We ran DFT (r2SCAN) on CsCdGaP2 (#12) (remark: doubtful) and found that its directional harmonic mean hole mass ⟨1/mh*⟩⁻¹ is 0.837 m₀. We ran DFT (PBEsol) on Mn2PtCu8 (#12) (remark: not the ground state) and found that its computed band-gap energy is 0.00 eV.